DFT results

PBEsol run on KOsOCl4, Rb substituting for K in a sheet, 1 in 4 finished: electronic density of states near the Fermi level (within about 0.4 eV) = 0.603 states/eV per atom, spin polarization P close to the Fermi level = -19.62 %, largest on-site spin moment = 0.277 μ_B
r²SCAN run on W3Al4 (#139) finished: electronic density of states near the Fermi level (within about 0.4 eV) = 0.587 states/eV per atom